We ran DFT (PBEsol) on Ga6FeY2 (Fm-3m) and found that its calculated energy band gap is 0.00 eV.
We ran HSE06+D3(BJ) on a gallium-on-mercury substitution in Hg2CdS3 (C2) (1 in every 8 substituted) and found that its calculated max. energy gap near EF is 1.272 eV and its calculated E_LUMO − E_HOMO is 0.000 eV.